GGA-PBEsol predicts that TiNb2Co8Al in Fmm2, #42 has an enthalpy of mixing ΔH_mix from the Pmmm end members Ti3Co8Al and Nb3Co8Al of -1.524 meV per atom.